Computed values

| Crystal | System | Functional | ⟨d(Be–Sb)⟩ (defect Be, 3 neighbors, 64-site cell, 1 k-point) [Å] |
|---|---|---|---|
| gallium(III) antimonide-I | Te incorporated on the Sb sublattice next to Be incorporated on the Ga sublattice (Te_Sb–Be_Ga), charge state 0, C_3v symmetry | PBEsol at r²SCAN's lattice | 2.474 |